AgBi₂O₆P in No. 4
functional: r²SCAN+rVV10
average volume per atom: 14.2 Å³/atom

Ga₂Zn₃Ni₅ in No. 12, slab: large
functional: r²SCAN
*CO adsorption energy ΔE from r2SCAN: -1.62 eV